1. Y2ZnSb (space group Amm2): r2SCAN meta-GGA unit-cell parameter a 4.168 Å, length of lattice vector b 4.354 Å, lattice parameter c 11.19 Å, mass per unit volume 5.966 g cm⁻³, nearest-neighbor distance averaged over all atoms 2.909 Å
2. Sn2CdI6 (space group C2/m), uniaxially strained by +1% along [100]: r²SCAN+rVV10 unit-cell parameter a 16.18 Å, length of lattice vector b 4.373 Å, lattice parameter c 10.34 Å, mass per unit volume 5.199 g cm⁻³, nearest-neighbor distance averaged over all atoms 3.080 Å, shortest Cd–neighbor distance in the first coordination shell 3.007 Å